Formula & Symmetry & System & Functional & Remark & Largest local spin magnetic moment μ$_{spin}$ [μ_B] \\
\hline
F6 Mn1 Sn1 & No. 2 & - & HISS & - & 4.497 \\
Mg1 O3 V1 & No. 63 & uniaxial [001] strain of -3%, laterally clamped & rSCAN & - & 1.007 \\
V4I3Br5 & Cm & - & DFT (LDA) & not the ground state & 2.954 \\
SmSb2O4Br & P4/mmm & - & HISS & - & 4.948 \\